Crystal & Symmetry & Method & E$_f$ [eV atom⁻¹] \\
\hline
CoNaO$_4$Ta & C2/m, #12 & r²SCAN+U & -2.30 \\